{"formula": "TlHCl2", "sg": "R-3m", "xc": "AFQMC", "cohesive energy [eV/atom]": 2.633}
{"formula": "Ba4TeSeH4", "sg": "No. 65", "xc": "AFQMC", "cohesive energy [eV/atom]": 3.412}
{"formula": "AlInTe2", "sg": "No. 8", "xc": "AFQMC", "cohesive energy [eV/atom]": 3.191}
{"formula": "B1 SrO", "xc": "AFQMC", "cohesive energy [eV/atom]": 5.210, "experiment": "cohesive energy = 1002 kJ/mol, or 5.193 eV per atom (heats of formation)"}
{"formula": "Rb2TlPO4", "sg": "Imm2", "xc": "AFQMC", "cohesive energy [eV/atom]": 4.428}
{"formula": "KCl2F", "sg": "No. 123", "xc": "AFQMC", "cohesive energy [eV/atom]": 2.621}
{"formula": "SrLi2O2", "sg": "I41/amd", "xc": "AFQMC", "cohesive energy [eV/atom]": 4.318}
{"formula": "HgNaCsS2", "sg": "No. 119", "xc": "AFQMC", "cohesive energy [eV/atom]": 2.629}
{"formula": "SrSbPO6", "sg": "No. 149", "xc": "AFQMC", "cohesive energy [eV/atom]": 4.963}
{"formula": "SnSrSSe", "sg": "No. 25", "xc": "AFQMC", "cohesive energy [eV/atom]": 4.114}
{"formula": "MgKRbGeO4", "sg": "No. 82", "xc": "AFQMC", "cohesive energy [eV/atom]": 4.516}
{"formula": "RbSnH", "sg": "P21/m", "xc": "AFQMC", "cohesive energy [eV/atom]": 2.429}